First-principles data

Formula & Space group & System & Method & Result \\
\hline
Ta3SbO10 & Pm, #6 & +2.25% uniaxial strain along [010], other dimensions held & HSE06@PBE & calculated smallest direct gap 2.706 eV \\
NbBiLi2O6 & R-3, #148 & - & PBEsol & density 6.104 g/cm³; mean distance to the nearest neighbour 1.970 Å; lattice constant a 5.209 Å; lattice constant c 14.30 Å; mean distance from the Bi site to its 6 nearest neighbours 2.106 Å \\